First-principles data

We ran GFN1-xTB (tight binding) on cubic BAs (F-43m) (-1.2% biaxial strain in the (110) plane) and found that its calculated Eg^dir is 3.399 eV. In experiments on unstrained BAs (F-43m), the smallest direct gap is 4.12 eV (298 K, ellipsometry).
When rhombohedral BiNaSe2 (R-3m, no. 166) is calculated with DFT-PBE, the calculated Eg^dir is 1.279 eV.
We ran HSE06@PBE on T2-Al2MgC2 (under 8 GPa pressure) and found that its calculated Eg^dir is 3.925 eV.
When AlBN2 (P-4m2) is calculated with GW (G₀W₀@PBE), the calculated Eg^dir is 4.587 eV.
When argutite (germanium dioxide) ((001) plane strained biaxially by -0.75%) is calculated with HSE06@PBE, the calculated Eg^dir is 3.490 eV. Experiment gives unstrained GeO2 (rutile, P42/mnm) a band gap of 4.68 eV.
We ran DFT (r2SCAN) on trigonal AlBaGeH (P3m1, no. 156) ((0001) plane strained biaxially by -2%) and found that its calculated Eg^dir is 1.534 eV.
When antifluorite rubidium telluride (Fm-3m, no. 225) is calculated with DFT-PBE, the calculated Eg^dir is 2.068 eV.
We ran GW (G₀W₀@PBEsol) on rock-salt BaTe (Fm-3m) (+2% biaxial strain in the (001) plane) and found that its calculated Eg^dir is 2.880 eV.
We ran DFT-PBEsol on tetragonal ScInN2 (P-4m2, no. 115) (lattice fixed to that of InGaN2) and found that its calculated Eg^dir is 2.321 eV.
When half-Heusler NiScSb (under uniaxial strain of -1.2% in the [001] direction) is calculated with hybrid DFT (HSE06), the calculated Eg^dir is 1.654 eV.
We ran DFT-PBEsol on cubic gallium arsenide (under 4 GPa pressure) and found that its calculated Eg^dir is 0.815 eV. As measured, GaAs (cubic, F-43m) at ambient pressure has a band gap of 1.4 eV (298 K).
We ran PBE0@PBE on trigonal Al2YN3 (P-3m1, no. 164) and found that its calculated Eg^dir is 3.391 eV.
We ran DFT-PBEsol on gahnite (zinc aluminate) and found that its calculated Eg^dir is 3.967 eV.
We ran RPBE on Sr2ZnN2 (I4/mmm) (+2.25% biaxial strain in the (001) plane, other dimensions held) and found that its calculated Eg^dir is 0.925 eV.
When rock salt barium oxide is calculated with GW (G₀W₀@PBE), the calculated Eg^dir is 3.063 eV. In experiments on it, the smallest direct gap is 3.98 eV (NaCl type, single crystal, 2 K, direct gap at X point).
We ran HSE06@PBE on cubic Ca3PCl3 (Pm-3m, no. 221) and found that its calculated Eg^dir is 2.866 eV.